RPA@PBEsol//r²SCAN+rVV10 gives the reaction HBr(g) → HBr(surface, split or whole) on initially clean monoclinic ZrO2(-111) with 10.5 HBr per nm² adsorbed (A = 1.33 nm² per surface cell) (remark: not checked against measurements; a rebuilt layer, which a real surface needn't reach) a coverage-averaged reaction energy, 0 → this coverage of -0.81 eV.

HSE06//r²SCAN+rVV10 gives the reaction OH(surface) + 1/2 F2(g) → F(surface) + 1/2 O2(g) + 1/2 H2(g) on restructured, hydroxylated tetragonal-phase SrTiO3(001) slab, SrO-terminated, with OH bridging pairs of Sr and lattice OH, 5.0 OH per square nanometre swapped for F (A = 1.21 nm² per surface cell) (remark: not checked against measurements) a coverage-averaged reaction energy, 0 → this coverage of -0.98 eV.

rev-vdW-DF2//r²SCAN+rVV10 gives the reaction H(surface) + 1/2 Cl2(g) → Cl(surface) + 1/2 H2(g) on Ge(111), with one H on each top Ge atom, after replacing 2.4 H per nm² by Cl (1.25 nm² cell) (remark: r2SCAN+rVV10 missed its lab check on metals) a coverage-averaged reaction energy, 0 → this coverage of -1.62 eV.

rev-vdW-DF2//r²SCAN+rVV10 gives the reaction H(surface) + 1/2 Br2(g) → Br(surface) + 1/2 H2(g) on 4H-SiC(000-1), with one H on each top C atom, after replacing 9.2 H per nm² by Br (0.98 nm² cell) (remark: r2SCAN+rVV10 missed its lab check on metals; a rebuilt layer, which a real surface needn't reach; on the hexagonally stacked one of this polytype's two terraces) a coverage-averaged reaction energy, 0 → this coverage of 0.70 eV.

r²SCAN+rVV10 gives the reaction HF(g) → HF(surface, split or whole) on fluorinated anatase TiO2(001), with 4.7 terminal F per nm², after adsorbing 6.2 HF per nm² (1.28 nm² cell) (remark: not checked against measurements; a rebuilt layer, which a real surface needn't reach) a coverage-averaged reaction energy, 0 → this coverage of -1.26 eV and an interval-averaged reaction energy (coverage from 4.7/nm² to the current coverage) of -1.15 eV.

rev-vdW-DF2//r²SCAN+rVV10 predicts that the reaction O(g) → O(surface) on initially bare Si0.5Ge0.5(100), with buckled dimers (p(2×2)), after adsorbing 3.3 O per nm² (1.23 nm² cell) (remark: r2SCAN+rVV10 missed its lab check on metals; a rebuilt layer, which a real surface needn't reach; one random arrangement of the alloy) has a coverage-averaged reaction energy, 0 → this coverage of -6.86 eV.

rev-vdW-DF2//r²SCAN+rVV10 predicts that the reaction N(surface) + 3/2 F2(g) → 3 F(surface) + 1/2 N2(g) on initially clean ZrN(100) with 2.4 nm⁻² of N replaced, each by 3 F (A = 0.84 nm² per surface cell) (remark: not checked against measurements) has a coverage-averaged reaction energy, 0 → this coverage of -11.32 eV.

RPBE//r²SCAN+rVV10 gives the reaction 1/2 N2(g) → N(surface) on initially bare CoSi2(111), ending in a Si-Co-Si trilayer, after adsorbing 8.2 N per nm² (1.10 nm² cell) (remark: not checked against measurements; a rebuilt layer, which a real surface needn't reach) a coverage-averaged reaction energy, 0 → this coverage of -0.49 eV and an interval-averaged reaction energy (coverage from 3.6/nm² to the current coverage) of -1.01 eV.